Simulation summary

| Formula | Symmetry | System | Method | Calculated largest E_g near the Fermi energy [eV] | Calculated gap between the highest occupied and lowest unoccupied levels [eV] | measured |
|---|---|---|---|---|---|---|
| Mg₂CdHgSe₄ | I-42m | Te_Se center, substituted fraction x = 1/16 | DD-r2SCANH | 2.266 | 2.266 | - |
| scheelite LiYF₄ | - | neutral Y_Li center, 24 atoms per supercell | DFT (r2SCAN) | 6.148 | 1.588 | undoped LiYF4 (I41/a): band gap 10.5 eV |